{"compound": "Ti2NI", "space_group": "P-6m2", "method": "PET-OMAD-S (machine-learned potential)", "lowest Γ-point phonon frequency excluding acoustic modes (imaginary reported as negative) [cm⁻¹]": 156.9}
{"compound": "CaTiO3", "space_group": "Pm-3m", "method": "PET-OMat-S+D3(BJ) (machine-learned potential)", "lowest Γ-point phonon frequency excluding acoustic modes (imaginary reported as negative) [cm⁻¹]": -130.3}
{"compound": "InGaAl2N4", "space_group": "No. 156", "method": "GGA-PBE", "lowest Γ-point phonon frequency excluding acoustic modes (imaginary reported as negative) [cm⁻¹]": 83.63}
{"compound": "L12 YIn3", "method": "GGA-PBEsol", "lowest Γ-point phonon frequency excluding acoustic modes (imaginary reported as negative) [cm⁻¹]": 94.74}